amorphous InGaZnO4 of low density (5.53 g/cm³), Zn atom (bonded to 4 O; 3.55 Å from the defect) at an O vacancy (charge +2; the missing O was bonded to 1 In and 2 Ga; nearest metals In at 2.3 Å, Ga at 2.5 Å, Zn at 2.9 Å, Ga at 3.1 Å and Ga at 3.5 Å) by HSE06 on r2SCAN geometries (remark: such values missed their lab check; a learned potential made the glass) -> electric quadrupole interaction constant C_Q(⁶⁷Zn) -12.4 MHz